First-principles data

With r²SCAN+rVV10, we obtain for RaTe3 [P4bm] an enthalpy of formation of -1.03 eV atom⁻¹. Calculations on AlSnN [P3m1] with r²SCAN+rVV10 yield an enthalpy of formation of -0.97 eV atom⁻¹.